Calculated properties

| compound | case | functional | remark | result |
|---|---|---|---|---|
| Zr–N bond cleavage in Zr(OH)3-NHZr(OH)3 (a cluster model of an oxidized zirconium nitride surface) by H3PO4 in aqueous solution | 3 additional explicit water molecules, 1 M etchant, pathway in which the metal first binds the incoming group | ωB97M-V/C-PCM//B3LYP-D4 | this method missed its lab check; the metal has fewer neighbors than in many solids, so may react far more easily than its film; the metal may hold too few waters; ωB97M-V's barriers on metals are below measured ones; forms with a further bridge, which can be much lower, were left out | maximum Gibbs energy rise from the reactants or any on- or off-path minimum to a later transition state at 25 °C 74.3 kJ mol⁻¹; base-10 logarithm of the per-bond Eyring rate in s⁻¹ at 25 °C and an etchant concentration of 1 mol L⁻¹ -0.2 |
| reaction in which H2O2 in water oxidizes the indium–antimony bond of the InSb model cluster InCl2(H2O)-SbH2 | 3 additional explicit water molecules, 1 M etchant, stepwise oxidation | r2SCAN-D4/SMD//B3LYP-D4 | this method missed its lab check; the metal has fewer neighbors than in many solids, so may react far more easily than its film; the metal may hold too few waters; ωB97M-V's barriers on metals are below measured ones | ΔG‡(25 °C, largest rise from reactants or any earlier minimum) 71.9 kJ mol⁻¹; base-10 logarithm of the per-bond Eyring rate in s⁻¹ at 25 °C and an etchant concentration of 1 mol L⁻¹ 0.2 |